{"compound": "hexagonal WC", "space_group": "P-6m2, No. 187", "system": "randomly placed Mo atoms on W sites, 2.9 defects per 100 lattice sites, i.e. 6% of the W sublattice", "method": "GGA-PBEsol", "d_min(Mo–Mo) [Å]": 4.05, "closest Mo···W contact [Å]": 2.82, "closest Mo···C contact [Å]": 2.19, "d_min(W–W) [Å]": 2.82, "closest W···C contact [Å]": 2.18, "d_min(C–C) [Å]": 2.82}